Computed values

[r2SCAN+rVV10] Tl2HgSnSe4 (C222): bulk modulus = 37 GPa
[DFT (r2SCAN)] Fe₆CuGa (Fm-3m, #225): volume = 12.0 Å³/atom
[r2SCAN+U] V₃O₇ (Cc, #9): density = 4.36 g/cm³ [expt.: V3O7 (C2/c): density 3.46 g/cm³ (single crystal, macroscopic density)]
[DFT (r2SCAN)] Fe₄Co₃Ga (Im-3m, #229): largest atomic moment = 2.98 μB, magnetisation = 2.12 T, size of the spin polarisation at Fermi level = 65 %, lead of parallel spins over the best other order = 162 meV per magnetic atom
[DFT (r2SCAN)] LuMoO₄Cl (P-1, #2): magnetic moment = 0.00 μB/atom
[DFT (r2SCAN)] Ba₃Er₂O₆ (C2/m, #12): formation energy = -3.27 eV/atom
[r2SCAN+U] OsVF₆ (R-3, #148): density = 5.70 g/cm³, states at Fermi level = 0.07 per eV per atom
[DFT (r2SCAN)] Cs₂PbMnCl₆ (Fm-3m, #225): magnetic moment = 0.00 μB/atom